Computed values

the dissociation of adsorbed HCO into adsorbed CH and O on Ir(100) was studied in harmonic transition-state theory on r²SCAN+rVV10//rev-vdW-DF2 (remark: the same calculation in rev-vdW-DF2 missed its lab check on barriers), where its log10 of the rate constant of the forward reaction in s⁻¹ at 200 °C equals 6.2, its log10 of the rate constant of the forward reaction in s⁻¹ at 300 °C equals 7.4, its log10 of the rate constant of the forward reaction in s⁻¹ at 400 °C equals 8.3 and its log10 of the backward rate constant in site⁻¹ s⁻¹ at 300 °C and unit coverages equals 3.8. SiO2 in P41212 (α-cristobalite structure, in tension along [100], other stresses relaxed) was studied in DFT-PBEsol (remark: the structure may change to another form before the highest stress; past the peak, where the crystal may have given way), where its true tensile stress σ at ε = 37.5% equals 42.7 GPa. The lithium–silicon complex (Li_Ga–Si_Ga) in GaN (gallium(III) nitride) (charge 0, spin 1/2, about Cs symmetry, nucleus: Ga with 4 N at 1.93 to 1.96 Å, 1.94 Å from the atom with the most spin, mean of 2 alike) was studied in DFT-HSE06 (remark: the isotropic part lacks core polarization), where its ⁶⁹Ga isotropic hyperfine coupling equals -94.3 MHz and its ⁶⁹Ga anisotropic hyperfine parameter b (A∥ = a + 2b) equals 0.41 MHz. A Si atom (in C3H9Si; bonded to 3 C, and to 2 Cu of the surface) of the adsorbed product of the step SiMe3(NMe2) → SiMe3* + NMe2* on Cu(110) (clean surface) (adsorbed at a surface density of 0.93 × 10¹⁴ per cm²) was studied in RPBE ΔSCF on r²SCAN+rVV10 geometries (remark: not checked against measurements; the product may have lower forms), where its core-level Si 2p3/2 binding-energy shift (relative to Si bonded to N and 3 C in gaseous SiMe3(NMe2), after adding the adsorbate-free surface's work function) equals -2.10 eV. Within DD-PBE0 + transition-state theory with r²SCAN prefactors, interstitial H in amorphous In-Si oxide (In:Si = 14:1) (152-atom sample no. 6) (remark: a learned potential made the glass; the activation energy is too high, to judge by measurements on In-Ga-Zn oxides) is found to have a log10 of the defect diffusion coefficient in cm²/s for charge state +1 at 100 °C of -18.8, a log10 of the defect diffusion coefficient in cm²/s for charge state +1 at 200 °C of -15.1, a log10 of the defect diffusion coefficient in cm²/s for charge state +1 at 300 °C of -12.7 and a log10 of the defect diffusion coefficient in cm²/s for charge state +1 at 400 °C of -11.0. Within BEEF-vdW on rev-vdW-DF2 geometries, an ordered monolayer of the carboxylic acid C12H22O2 (R-COOH → RCOO* + ½ H2, R = undec-10-enyl) on unmodified tantalum (110) (areal density 5.21 nm⁻², 2-molecule supercell) (remark: not checked against measurements; a carboxylate has bent over, and binds through its carbon too) is found to have an average reaction energy per adsorbate (uncoated surface and gas as reference, negative = favourable) of -3.11 eV. Zn on Ga's site with added H near the interface of Si3N4 on the polar faces of GaN (in the GaN, 3.5 Å away from interface 1 with Si3N4, gallium face (0001)) was studied in DFT-HSE06 (remark: one site in one model; its depth differs with its charge), where its net spin magnetic moment in charge state 0 equals 0.00 μB. a free-standing (100) film of 8 cation layers cut from tetragonal (P42/nmc) ZrO2 (indexed on a 3.6 × 3.6 × 5.2 Å cell, with 3 × (O added as a peroxide) on each face per 37 Å² cell) was studied in r²SCAN+rVV10 (remark: not checked against measurements; it may have no barrier to the lower form; only metastable), where its interlayer relaxation between cation layers 1 and 2 relative to the bulk (numbered from the surface with the higher vacuum level) equals -6.5 %, its interlayer relaxation between cation layers 2 and 3 relative to the bulk (numbered from the surface with the higher vacuum level) equals 3.6 %, its interlayer relaxation between cation layers 3 and 4 relative to the bulk (numbered from the surface with the higher vacuum level) equals -0.4 %, its interlayer relaxation between cation layers 4 and 5 relative to the bulk (numbered from the surface with the higher vacuum level) equals -0.6 %, its interlayer relaxation between cation layers 5 and 6 relative to the bulk (numbered from the surface with the higher vacuum level) equals 1.1 % and its interlayer relaxation between cation layers 6 and 7 relative to the bulk (numbered from the surface with the higher vacuum level) equals 1.9 %. Within ωB97M-V//ωB97X-D3(BJ), the gas-phase reaction Ru(C2H5)Cp(CO)2 + SiH(OSiH3)3 → RuH(C2H5)(CO)2 + Si(OSiH3)3(cyclo[CHCHCHCHCH]) (second reactant: a molecular model of a hydride; surface modeled: silica) (remark: not checked against measurements) is found to have a ΔH‡(298 K) relative to separated reactants on the singlet surface of 177.3 kJ/mol. Within rev-vdW-DF2, an ordered monolayer of the sulfonic acid C12H26O3S (R-SO3H → RSO3* + H*, R = dodecyl, H* on a surface anion) on uncoated RuO2(110) substrate (areal density 2.55 nm⁻², 1-molecule supercell) (remark: this kind of calculation missed its lab check; r2SCAN+rVV10's magnetism here may be an artefact; such tilts were far too large; without spin, though the layer may be magnetic) is found to have a chain tilt angle from the surface normal of 63 degrees. Within r²SCAN on HSE06 geometries, Ir on In's site in bixbyite In2O3 in Ia-3 (charge +2, spin 1, on the In site with 6 O at a mean 2.18 Å, about Ci symmetry, nucleus: In with 6 O at 2.12 to 2.28 Å, 3.37 Å from the atom with the most spin, mean of 2 alike) (remark: the isotropic part lacks core polarization) is found to have an isotropic hyperfine coupling constant a_iso for ¹¹⁵In of -16.0 MHz and a ¹¹⁵In anisotropic HF coupling A_aniso (A∥ = A_iso + 2A_aniso) of 0.35 MHz. Within optB88-vdW//rev-vdW-DF2, the reaction Ni(tmeda)Cl2* → Ni(tmeda)Cl* + Cl* on Al/Ni-terminated NiAl(110) precovered with 3.0 CH3CH(CH2)CH3 per nm² (1.64 nm² cell, tmeda: tetramethylethylenediamine) (remark: the same calculation in rev-vdW-DF2 missed its lab check on clean surfaces' barriers; the barrier may be far too high, as the path may not begin at the reactant's lowest pose; any barrier to entering the layer is left out) is found to have an apparent activation energy relative to the gas-phase reactant of -1.03 eV. an intermediate of the gas-phase ligand exchange TaH(CH3)2Cl2 + AlH3 → TaH2(CH3)Cl2 + AlH2(CH3) (singlet, with both the old and the new bonds) was studied in ωB97X-D3(BJ), where its entropy change from the isolated reactants at 298 K and 1 bar equals -159.2 J/(mol K), its internuclear distance R(Ta–Al) of the additional bond between the two reactant fragments equals 2.77 Å, its Mayer bond order of the additional Ta–Al bond between the two reactants equals 0.39 and its overall charge on the first reactant's atoms by Hirshfeld (stockholder) partitioning equals 0.10 e. bulk RuAl in the CsCl structure, free of defects (tension normal to (111) at 0 K, lateral lattice fixed, no shear, smallest cell so no slip is possible, tensile stress positive) was studied in DFT-PBEsol, where its normal stress at 18% strain equals 31.5 GPa, its normal stress at 21% strain equals 32.4 GPa, its normal stress at 24% strain equals 32.5 GPa, its normal stress at 27% strain equals 32.7 GPa, its normal stress at 30% strain equals 32.8 GPa and its normal stress at 33% strain equals 32.9 GPa. The calcium–silicon complex (Ca_Y–Si_Y) in cubic yttria (charge +1, C1 symmetry, local vibrational mode: the highest of 4, mainly a stretch of O-Si) was studied in DFT-r2SCAN, where its fractional contribution of the defect's silicon atom to the kinetic energy of the mode equals 0.46, its modal KE fraction (O neighbour, 1.67 Å from defect Si) equals 0.33, its modal KE fraction (O neighbour, 1.68 Å from defect Si) equals 0.12, its modal KE fraction (O neighbour, 1.69 Å from defect Si) equals 0.04 and its displacement angle θ relative to ⟨111⟩ (defect Si) equals 14 degrees. A Ga atom (with a share of the trapped electrons; neighbours O at 1.87, 1.89 and 1.95 Å; nearest metal Ga at 2.43 Å; 1.6 Å from the defect) at an O vacancy holding one H (charge -1; as H on metal; the missing O was bonded to 3 Ga and 1 Zn; nearest metals Ga at 1.6 Å, Ga at 1.7 Å, Ga at 2.3 Å, Zn at 2.6 Å and Ga at 3.4 Å) in gallium zinc oxide (amorphous, 5 Ga per 1 Zn) was studied in DFT-r2SCAN (remark: such values missed their lab check; a learned potential made the glass; metals trap two of the electrons), where its C_Q (e²qQ/h) of ⁷¹Ga equals 27.3 MHz and its EFG asymmetry parameter η equals 0.48. the reaction N2O* → N2* + O* on Ru(0001) precovered with 1.9 chd per nm² (1.59 nm² cell, chd: 1,3-cyclohexadiene) was studied in RPBE//rev-vdW-DF2, where its barrier height from the adsorbed reactant to the transition state equals 0.20 eV, its reverse activation barrier from the separately adsorbed products equals 2.97 eV and its apparent activation energy relative to the gas-phase reactant equals -0.19 eV. Within DFT-PBEsol, layered hexagonal (held flat) AlN with Mg on 8.33% of the cation sites and V on 4.17% of the cation sites (stress-free, one quasi-random Al42Mg4V2N48 cell) (remark: the same calculation in HSE06 missed its lab check) is found to have a computed E_gap (counting any defect levels) of 0.4 eV. Within r²SCAN on HSE06 geometries, the magnesium–hydrogen complex (Mg_Al–H_i) in AlN (aluminum nitride) (charge +1, spin 1/2, about Cs symmetry, nucleus: Mg with 4 N at 1.98 to 2.23 Å, part of the defect, 2.23 Å from the atom with the most spin) is found to have a net unpaired spin inside the atomic Voronoi polyhedron of 0.019 electrons. Within rev-vdW-DF2, NH2NH adsorbed on CO-precovered Mo(110) with 7.1 CO per nm² (in-plane cell area 1.12 nm²) is found to have a net QTAIM charge on the adsorbate of -0.33 e, a work-function difference between the surface with and without the adsorbate of -0.53 eV and a highest-frequency harmonic mode of the adsorbate of 3298 cm^-1. near-interface V_N, Si3N4 on the polar faces of Al0.25Ga0.75N (1.2 Å into amorphous Si3N4 from interface 1 (metal-polar Al0.25Ga0.75N(0001)/Si3N4)) was studied in DFT-HSE06 (remark: one site in one model; shallow levels aren't counted), where its preferred charge state in the p-type limit (Fermi level at the Al0.25Ga0.75N VBM) equals 3 e and its equilibrium charge state with EF at the conduction band edge of Al0.25Ga0.75N equals -1 e. An ordered monolayer of the carboxylic acid C8H8O2 (R-COOH → RCOO* + H*, R = benzyl, H* on a surface anion) on uncoated Cu2O(111) substrate (areal density 4.84 nm⁻², 3-molecule supercell) was studied in BEEF-vdW on rev-vdW-DF2 geometries (remark: not checked against measurements; a non-stoichiometric surface may be more stable; not every molecule is bonded to the surface; protons moved, so the layer isn't quite the equation's product; includes a rearrangement of the surface), where its average reaction energy per adsorbate (uncoated surface and gas as reference, negative = favourable) equals -1.17 eV. Within ωB97M(2) with measured sublimation enthalpies and rev-vdW-DF2's formation energy of the solid, the reaction 4 Al(CH3CH(CH2)CH3)3(g) + TiCpCl3(g) → TiAl(s) + 3 AlCl(g) + 12 CH3C(CH2)CH3(g) + 5/3 CH3CCH(g) + 31/6 H2(g) (remark: the same calculation in ωB97M-V missed its lab check) is found to have a ΔH_rxn(298 K) of 14.81 eV. the reaction 3 Ni(EtCp)2(g) + 11/2 AlCl3(g) → Ni3Al(s) + 9/2 AlCl(g) + 21 C2H2(g) + 12 HCl(g) was studied in optB88-vdW//rev-vdW-DF2 (remark: this method missed its lab check, putting depositions too far uphill), where its reaction energy (electronic) equals 65.07 eV, its Gibbs free energy change at 200 °C for gaseous reactants and products each at 1 bar equals 40.33 eV, its Gibbs free energy change at 300 °C for gaseous reactants and products each at 1 bar equals 35.86 eV and its Gibbs free energy change at 400 °C for gaseous reactants and products each at 1 bar equals 31.36 eV.